Simulation summary

Within rev-vdW-DF2, ordered SnZnTe₀.₇₅Se₁.₂₅ (space group Cmm2) (Cmm2 order with 25% unlike pairs) (remark: doubtful: a label or description may not fit the structure that was computed) is found to have an energy relative to the Cmm2 order with 58% unlike pairs of 4.731 meV/atom.